LaNiBN in No. 129 / AM05 / density of electronic states g(E) within roughly 0.4 eV on either side of the Fermi level 0.402 states/eV per atom
SnSi5Ge6 in Cm / PET-OMat-S (machine-learned potential) / atomic volume 23.1 Å^3/atom
Hg3Bi2S2Cl8 in C2/m / SevenNet-l3i5+D3(BJ) (machine-learned potential) / ΔH_f -0.85 eV/atom
Sr₂CuO₄(001) surface in No. 139, 18.1 Å film / LDA / specific surface energy 0.70 J m-2
Zr₃CN₂ in No. 164, neutral vacant N site, 24-atom cell / GGA-PBE / mean outward relaxation of the nearest neighbours around the defect 0.056 angstrom / max. displacement of host atoms 0.060 angstrom
InGa₃Se₄ in No. 156, neutral vacant Se site (site 2 of 4), 32-atom cell / HSE06@PBE (remark: doubtful) / theoretical max. energy gap near E_F 0.614 eV
PdCoO₂ delafossite(112̄0) surface, 7.0 Å film / LDA (remark: doubtful: it includes the strain energy of another functional's geometry) / specific surface energy 1.96 J m-2
Ag₆InSn in No. 123 / GGA-PBEsol (remark: doubtful) / density of electronic states g(E) within roughly 0.4 eV on either side of the Fermi level 0.260 states/eV per atom
CdMnSe₂(112̄0) surface in No. 160, 4.3 Å film / GGA-PBEsol / total magnetic moment per atom 1.25 μB per atom
4H-Ge in P63/mmc, Si substituting for Ge (site 2 of 2), 1 in 32 / GGA-PBEsol / theoretical electronic gap between occupied and empty levels 0.000 eV
PtCu₅(100) surface in No. 12, 15.7 Å film / AM05 (remark: doubtful: it includes the strain energy of another functional's geometry) / specific surface energy 2.03 J m-2
InAlO₃ in No. 194 / GGA-PBE / unit cell dimension a 3.286 angstrom / unit-cell parameter c 12.02 angstrom